Computed values

F-decorated Si dangling bond with one back bond each to Ge, O and Si near the interface of the HfO₂/SiO₂ stack with Si₀.₅Ge₀.₅(001) coherently strained to Si, 0.4 Å into the Si0.5Ge0.5 from interface 4, the lower (001) face of Si0.5Ge0.5 against SiO2; HSE06 (remark: one site in one model); total spin magnetic moment (q = 0): 0.00 Bohr magnetons; nearest-neighbor distance of the F atom, to Si, charge state 0: 1.597 Å; IAO atomic charge of F for the defect in charge state 0: -0.54 e